Relaxed structures from a DFT study of perovskite BaTiO3 with 1 Mg for Ti and 2 La for Ba in 8 formula units; lowest arrangement found, stress-free

They can include metastable forms, forms that only their symmetry keeps from distorting, and reference structures, such as a clean host or a free molecule. Many lattices were held, and may come from another functional. Learned potentials proposed many of the starting structures, and made any amorphous part.

A crystal, started in the perovskite structure (Ba6La2MgTi7O24), relaxed in PBEsol with the lattice free:
{"group": "Cm", "cell": {"a": 11.296, "b": 11.232, "c": 7.89, "beta": 90.04}, "sites": [["Ba", "2a", 0.4981, 0, 0.0035], ["Ba", "2a", 0.4982, 0, 0.4972], ["Ba", "4b", 0.246, 0.2517, 0.004], ["Ba", "4b", 0.246, 0.2518, 0.4968], ["La", "2a", 0.4826, 0.5, 0.4934], ["La", "2a", 0.483, 0.5, 0.0102], ["Mg", "2a", 0.2477, 0.5, 0.25], ["O", "2a", 0.2498, 0, 0.4983], ["O", "2a", 0.2499, 0, 0.9975], ["O", "2a", 0.2643, 0.5, 0.5105], ["O", "2a", 0.2644, 0.5, 0.9892], ["O", "4b", 0.001, 0.2388, 0.9971], ["O", "4b", 0.001, 0.2387, 0.5011], ["O", "4b", 0.1196, 0.367, 0.2496], ["O", "4b", 0.124, 0.1181, 0.2482], ["O", "4b", 0.1258, 0.1204, 0.7484], ["O", "4b", 0.128, 0.3744, 0.7498], ["O", "4b", 0.3746, 0.1289, 0.2493], ["O", "4b", 0.3786, 0.1296, 0.749], ["O", "4b", 0.3863, 0.3813, 0.7494], ["O", "4b", 0.3895, 0.381, 0.2494], ["Ti", "2a", 0.2375, 0, 0.7529], ["Ti", "2a", 0.2396, 0, 0.2531], ["Ti", "2a", 0.241, 0.5, 0.7501], ["Ti", "4b", 0.4915, 0.2511, 0.751], ["Ti", "4b", 0.4957, 0.246, 0.2512]]}

A crystal, started in the perovskite structure (Ba6La2MgTi7O24), relaxed in r2SCAN+rVV10 with the lattice free:
{"group": "Cm", "cell": {"a": 11.318, "b": 11.265, "c": 7.919, "beta": 90.05}, "sites": [["Ba", "2a", 0.499, 0, 0.0036], ["Ba", "2a", 0.4991, 0, 0.4974], ["Ba", "4b", 0.2465, 0.2521, 0.0042], ["Ba", "4b", 0.2465, 0.2522, 0.4969], ["La", "2a", 0.4843, 0.5, 0.4939], ["La", "2a", 0.4847, 0.5, 0.0104], ["Mg", "2a", 0.2482, 0.5, 0.25], ["O", "2a", 0.2483, 0, 0.9966], ["O", "2a", 0.2484, 0, 0.4975], ["O", "2a", 0.2635, 0.5, 0.989], ["O", "2a", 0.2636, 0.5, 0.5105], ["O", "4b", 0.0008, 0.2394, 0.5009], ["O", "4b", 0.0009, 0.2395, 0.9966], ["O", "4b", 0.1194, 0.3671, 0.2496], ["O", "4b", 0.1238, 0.1177, 0.248], ["O", "4b", 0.1253, 0.1198, 0.7478], ["O", "4b", 0.1279, 0.3746, 0.7497], ["O", "4b", 0.3746, 0.1287, 0.2491], ["O", "4b", 0.3783, 0.1297, 0.7489], ["O", "4b", 0.3861, 0.3806, 0.7493], ["O", "4b", 0.389, 0.3804, 0.2491], ["Ti", "2a", 0.2375, 0, 0.7541], ["Ti", "2a", 0.24, 0, 0.2545], ["Ti", "2a", 0.2414, 0.5, 0.7502], ["Ti", "4b", 0.4916, 0.2507, 0.7515], ["Ti", "4b", 0.4959, 0.2458, 0.2518]]}

A crystal, started in the perovskite structure (Ba6La2MgTi7O24), relaxed in LDA with the lattice free:
{"group": "Amm2", "cell": {"a": 7.83, "b": 11.117, "c": 11.162}, "sites": [["Ba", "4c", 0.2533, 0, 0.9986], ["Ba", "8f", 0.2536, 0.2478, 0.2459], ["La", "4c", 0.258, 0, 0.4848], ["Mg", "2b", 0.5, 0, 0.2474], ["O", "4c", 0.2399, 0, 0.2628], ["O", "4c", 0.2497, 0, 0.747], ["O", "4d", 0, 0.1188, 0.3844], ["O", "4d", 0, 0.1205, 0.6235], ["O", "4d", 0, 0.1262, 0.1263], ["O", "4d", 0, 0.1284, 0.8764], ["O", "4e", 0.5, 0.1184, 0.6218], ["O", "4e", 0.5, 0.1194, 0.3876], ["O", "4e", 0.5, 0.1278, 0.8727], ["O", "4e", 0.5, 0.1324, 0.119], ["O", "8f", 0.2481, 0.2393, 0.4998], ["Ti", "2a", 0, 0, 0.2425], ["Ti", "2a", 0, 0, 0.7389], ["Ti", "2b", 0.5, 0, 0.7412], ["Ti", "4d", 0, 0.2494, 0.4924], ["Ti", "4e", 0.5, 0.247, 0.9958]]}
